Q: What does optB88-vdW//rev-vdW-DF2 give for O_ad on the Co/Si-terminated (110) facet of CoSi₂ (remark: the same calculation in rev-vdW-DF2 missed its lab check)?
A: The E_f (vs. H₂O(g), H₂(g)) is -1.44 eV.